Calculated properties

Crystal; Theory; Depth of the first electron [eV]; Relaxation energy of the first electron [eV]; Binding energy [eV]
three-coordinate oxygen vacancy neighboring scandium in HfO2 at a relative chemical potential Δμ(O) of −2 eV; VASP (HSE06 single points, Freysoldt); 1.75; 1.19; 0.917
three-coordinate oxygen vacancy neighboring strontium in ZrO2 at a relative chemical potential Δμ(O) of −2 eV; VASP (HSE06 single points, Freysoldt); 1.26; 0.932; 1.65